{"formula": "orthorhombic TlAgPaTe₃", "sg": "Cmcm, orthorhombic", "xc": "r²SCAN+rVV10", "net magnetization [μB per atom]": 0.00}